| Compound | Space group | Case | Functional | Remark | Result |
|---|---|---|---|---|---|
| ζ-Nb2O5 | - | substitutional Re on the Nb site (Re_{Nb}) | DFT-HSE06 | spin-orbit coupling matters here, and is left out; less sure for a partly filled d or f shell; the host's gap is unsure | trap level Et − Ev (2+/+) 2.61 eV; trap depth Ec − Et (2+/+) 1.47 eV |
| the reaction PtF6* → PtF5* + F* on Si-terminated PtSi(011) (axes b < a < c) precovered with 3.8 CH3 per nm² | - | 1.58 nm² cell | r2SCAN+rVV10//rev-vdW-DF2 | the same calculation in rev-vdW-DF2 missed its lab check on clean surfaces' barriers; an adsorbed state may be short-lived; it may split as it lands; no saddle, as the path falls straight to the products; further bonds break past the saddle; the top lies below the separated reactants or products | forward barrier on the proposed reaction coordinate, measured from the adsorbed reactant -0.14 eV |
| InGaZnO4 | - | recoiling O atom, layered, Ga/Zn-ordered structure, axes b < a < c, bonded to 2 Ga and 2 Zn, 182-atom cell at 0 K, kicked along [0.39 -1 -0.17], 62° from pointing at a bonded neighbour, on a line that passes 0.5 Å from the O atom 4.2 Å ahead, one trajectory after a recoil of 14.3 eV | r2SCAN molecular dynamics | may be off, as a trajectory didn't conserve energy well | E_kin of the PKA at 312.65 fs 0.04 eV |
| solid Fe(C6H4N)(C5H5) (C6H4N has SMILES [N-]=C=C1C=CC=C1) | - | molecular solid, SG P212121, 4 f.u./primitive cell | PBE0-D4//rev-vdW-DF2 | the same calculation in rev-vdW-DF2 missed its lab check on differences between like compounds; melting and decomposition are ignored; this method overstates metal-organics' vapor pressures, on average over tenfold | log10 of the 25 °C saturation vapor pressure in Pa 0.2; log10 of the 50 °C saturation vapor pressure in Pa 1.4; log10 of the 100 °C saturation vapor pressure in Pa 3.3; log10 of the 150 °C saturation vapor pressure in Pa 4.7; equilibrium sublimation temperature at p = 1 Torr 341 K |
| gaseous Cr(CO)5(NH3) | - | name: amminepentacarbonylchromium | ωB97X-D3(BJ) | - | ZPE 2.224 eV |
| gas-phase protolysis Pt(MeCp)(CH3)3 + HI → Pt(MeCp)(CH3)2I + CH4 | - | - | ωB97X-D3(BJ) | - | entropy of reaction at 298 K and 1 bar -16.0 J/(mol K) |
| shorted thin-film capacitor of wurtzite-structured Al0.75Y0.25N(0001) with C-terminated TaC(111) as top and bottom electrodes | - | abrupt single-domain model, film of 8 cation layers, zigzag-chain ordering of the minority cation, NaCl-type TaC coherently strained to the film, at the interface where P points from the electrode into the film | r2SCAN+rVV10 | not checked against measurements; the electrode is strained by up to 6.2% | areal density of N(film)–C(electrode) contacts 10.7 per nm²; min. contact length (film N to electrode C) 1.43 Å; interatomic distance averaged over N(film)···C(electrode) contacts 1.45 Å; areal density of Y(film)–C(electrode) contacts 8.1 per nm²; min. contact length (film Y to electrode C) 2.43 Å; interatomic distance averaged over Y(film)···C(electrode) contacts 2.44 Å |
| zirconium-doped rutile GeO2 (P42/mnm), 4.17% Ge-site substitution, 1.5×10²¹ cm⁻³ | - | regularly spaced neutral dopants, constrained to the pristine r2SCAN cell, no SO coupling | TASK on r2SCAN geometries | not checked against measurements | mean E − E_VBM of the Zr d level in the CB 5.73 eV; Zr d-band minimum in the conduction band (relative to EV) 5.03 eV; upper limit of the conduction-band Zr d level above the valence band maximum (VBM) 6.31 eV; Zr d-level occupancy (level in the CB) 0.0 %; degree of localisation on Zr of the Zr d level in the conduction band 64 % |
| the aqueous cleavage of the Ge-Si bond of GeH(OH)2-SiH3 (a cluster model of SiGe) by water (helped by NH3) | - | 3 further explicit waters, etchant at 1 mol/L, associative path | ωB97M-V/SMD//B3LYP-D4 | this method missed its lab check; the change with temperature is unreliable; ωB97M-V's barriers for Ge and SiGe are far above those from measured etch rates | ΔG‡ at 80 °C (maximum rise in G from the reactants or any prior minimum) 130.5 kJ mol⁻¹; common logarithm of the transition-state theory (TST) rate per bond per second in 1 molar etchant at 80 °C -6.4 |
| MgZn7Se8 | F-43m | substitutional Li on the Zn site (Li_{Zn}), ordered alloy, 4-fold Se-coordinated 4b site, mean host bond length 2.47 Å, pure-element chemical potentials | rev-vdW-DF2 with HSE06 band edges | not checked against measurements | defect formation energy E^f for a mid-gap Fermi level -0.43 eV; stable charge state q at midgap EF -1 e |
| As dangling bond backed by one each of Al, Ga and In, with an O atom added, near the interface of Al2O3 on As-terminated In0.5Ga0.5As(001) | - | within In0.5Ga0.5As at 0.8 Å from interface 2, formed by Al2O3 and the lower In0.5Ga0.5As(001) surface terminated by arsenic | HISS | one site in one model; shallow levels aren't counted; a lower structure may be missing; the passivant also bonds to other atoms | lowest-energy charge state with the Fermi level at the In0.5Ga0.5As valence band edge 1 e; favored charge state under n-type-limit conditions, EF = EC of In0.5Ga0.5As -1 e |
| sapphire (Al2O3) | - | C–La defect pair (C_{O}–La_{Al}), charge -1, spin 1/2, about C1 symmetry, nucleus: O with 3 Al at 1.80 to 1.93 Å and 1 La at 2.19 Å, 4.26 Å from the atom with the most spin | PBEsol on HSE06 geometries | - | Fermi contact hyperfine coupling a_iso of ¹⁷O -7.68 MHz; anisotropic ¹⁷O hyperfine coupling constant b (A∥ = a + 2b) -3.08 MHz; e²qQ/h for ¹⁷O 3.34 MHz; Voronoi atomic spin population ρ 0.018 electrons |
| interstitial B at the metastable form of the coincidence interface of C54 TiSi2(001) with N-terminated TiN(111) | - | area per solute 1.38 nm², commensurate at 7:19 surface cells, twist angle of 4.2°, in-plane strains of -3.1% and -3.6% in TiN, lattice axes labelled a < b < c | DFT-r2SCAN | this method missed its lab check; an idealized interface, with no sites tried inside the TiN; the clean interface may be only metastable; the fracture surfaces are metastable; may depend strongly on the coverage; the host has moments that may be an artifact; the conductor would break within itself first | Rice-Wang strengthening energy per solute atom (positive = strengthening, negative = embrittling), solute remaining on the TiN surface -2.24 eV; segregation-induced change in W_sep per unit area (solute staying on the TiN fracture surface) -0.26 J/m2 |
| Si(100)-(2×1), with one OH and one H on each dimer, and every OH on the same side of the row | - | Ti atom (bonded to 4 O, and to O of the surface) of intact adsorbed Ti(OMe)4, coverage 0.85 per nm² | r2SCAN ΔSCF on r2SCAN+rVV10 geometries | its lab check passed, but had no case like this; the surface is metastable, as it has a lower form; its calibration, in a metal, may not carry over; at best metastable, as a reacted form is lower; less sure, as electrons probably drifted into a level that the hole pulls down; less sure for a transition metal in a compound | binding energy Eb of the titanium 2p3/2 level with respect to the vacuum level of the surface without adsorbates (calibrated to one measured line) 461.84 eV |
| amorphous Ga-Zn oxide (Ga:Zn = 1:1) | - | O atom (bonded to 1 Ga and 2 Zn at 1.87 to 1.99 Å), defect-free, quenched sample 5 | LAK on r2SCAN geometries | such values missed their lab check; a learned potential made the glass | ¹⁷O C_Q -4.13 MHz |
| hydroxylated (0001) slab of wurtzite ZnO (bridging OH: 5.6 nm⁻²) | - | surface Zn atom (bonded to 3 O, and to N of the adsorbate; 1.2 Å below the adsorbate-free surface's top heavy atom; one of 2 alike) beside intact adsorbed SiMe2(NMe2)2, θ = 0.92 nm⁻² | HSE06 ΔSCF on r2SCAN+rVV10 geometries | its lab check passed, but had no case like this; the slab has an unscreened polarization field; the slab's own field lowers the top's lines by roughly 0.2 eV against the substrate's; a bond of the surface opens | Zn 2p3/2 binding energy shift relative to the substrate peak 0.24 eV |